1. BiCuCr2O6 (space group P1): DFT-r2SCAN cell volume per atom 10.7 Å3/atom
2. Mg2HF3 (space group C2/m): DFT-HSE06 cell volume per atom 13.4 Å3/atom
3. ScHf4Ga4Sb (space group Pmmn): DFT-r2SCAN cell volume per atom 19.8 Å3/atom
4. BiSb (space group Imm2): r2SCAN+D4 cell volume per atom 33.2 Å3/atom